Calculated properties

compound & symmetry & case & theory & remark & result \\
\hline
c-boron nitride & - & N-on-B antisite, charge +1, spin 1/2, about C3v symmetry, nucleus: B with 4 N at 1.54 to 1.63 Å, 3.12 Å from the atom with the most spin, mean of 6 alike & PBEsol on HSE06 geometries & - & ¹¹B Fermi contact term A_iso 0.93 MHz; b(¹¹B) (A∥ = a + 2b) 0.83 MHz; CQ(¹¹B) 0.94 MHz; Voronoi atomic spin population ρ 0.002 electrons \\
chlorine substituting for oxygen in amorphous indium zinc oxide with In:Zn = 2:1 & - & at an O site originally bonded to Zn at 1.96 Å, Zn at 2.04 Å, In at 2.13 Å, In at 2.20 Å & HSE & a learned potential made the glass; not checked against measurements; one site in one model & Fermi level, counted upwards from the conduction band minimum, at which the ion takes two electrons and parts into a neutral O vacancy and a distant ion (charge +1) 0.87 eV \\
a-In-Zn-O (cation ratio In:Zn = 5:1) & - & O atom (bonded to 3 In and 1 Zn; 2.85 Å from the defect) at an O vacancy holding two H (charge 0; as two H on metals; the missing O was bonded to 2 In and 1 Zn; nearest metals Zn at 1.9 Å, In at 2.2 Å, In at 2.4 Å, Zn at 3.2 Å and In at 3.4 Å) & r²SCAN & not checked against measurements; a learned potential made the glass; the structure isn't a minimum in HSE06; with the core hole its sign may differ & initial-state O 1s binding energy relative to the average for oxygen in the defect-free film 0.45 eV; initial-state O 1s core-level binding energy shift relative to the same atom in the defect-free structure 0.10 eV \\
hydrogen interstitial defect in amorphous In-Hf-Zn oxide of metal composition In:Hf:Zn = 3:1:2 & - & charge +1, as a hydroxyl whose O is bonded to Zn at 2.16 Å, In at 2.26 Å, In at 2.27 Å, with the next O 2.04 Å from H & r²SCAN & a learned potential made the glass; this method's wavenumbers just missed their lab check & harmonic O–H bond-stretching wavenumber 3546 cm⁻¹; oxygen–hydrogen bond length 0.976 angstrom; QTAIM charge of H 0.59 e \\
gas-phase dissociative electron attachment e⁻ + SiF3(OtBu) → SiF3 + OtBu⁻ & - & - & CCSD(T)//ωB97X-D3(BJ) & not checked against measurements & thermodynamic threshold (T = 0 K) 3.72 eV \\
hexagonal lanthanum sesquioxide & No. 164 & Zr substituting for La paired with an O-site vacancy, charge 0, spin 1/2, on the O site with 4 La at a mean 2.39 Å, about Cs symmetry, nucleus: La with 6 O at 2.37 to 2.78 Å, 3.51 Å from the atom with the most spin, mean of 2 alike & HSE & hardly checked against measurements for such a metal; this charge is never the stable one; the orbital term is left out, and may be large; the isotropic part lacks core polarization & isotropic HFCC for lanthanum-139 30.3 MHz; ¹³⁹La dipolar hyperfine term A_dip (A∥ = A_iso + 2A_dip) -5.31 MHz \\
molybdenum monophosphide & No. 187 & WC-type structure, in tension along [0001], other stresses relaxed & r²SCAN & past the first instability in r2SCAN & Mo-P bond length (most elongated bond of this type) under a tensile strain of 17.5% 2.565 angstrom; Mo-P bond length (most elongated bond of this type) under a tensile strain of 20% 2.584 angstrom; Mo-P bond length (most elongated bond of this type) under a tensile strain of 22.5% 2.602 angstrom; Mo-P bond length (most elongated bond of this type) under a tensile strain of 25% 2.621 angstrom; Mo-P bond length (most elongated bond of this type) under a tensile strain of 27.5% 2.644 angstrom; Mo-P bond length (most elongated bond of this type) under a tensile strain of 30% 2.667 angstrom \\
thermal-mode ALD of Ti5Si3, step 1 TiI4, step 2 Si2H6, on the Ti5Si3(0001) growth surface with both Si and Ti in the terminating layer & - & doses: 10 Pa for 2 s then 100 Pa for 10 s, with 5 s purges & a mean-field microkinetic model on rev-vdW-DF2 (worse than guessing on published processes) & this model missed its lab check; some by-products' volatility is assumed; no growth of Ti5Si3; that may be false, as this functional puts deposition too far uphill & net Si loading per cycle at T = 100 °C 0.00 atoms/nm²; net Ti loading per cycle at T = 100 °C 0.00 atoms/nm²; net Si loading per cycle at T = 200 °C 0.15 atoms/nm²; net Ti loading per cycle at T = 200 °C 0.075 atoms/nm² \\